| compound | symmetry | functional | result |
|---|---|---|---|
| hexagonal MoRu3 | #187 | r2SCAN | interband contribution to ε_2 at 0.5 eV 121; interband contribution to ε_2 at 0.75 eV 70; interband contribution to ε_2 at 1 eV 47; interband contribution to ε_2 at 1.25 eV 48; interband contribution to ε_2 at 1.5 eV 51; interband contribution to ε_2 at 2 eV 43 |
| PdRh2Se4 | Fd-3m | r2SCAN | elastic stiffness C11 132 GPa; elastic stiffness C12 95.2 GPa; elastic stiffness C44 27.6 GPa |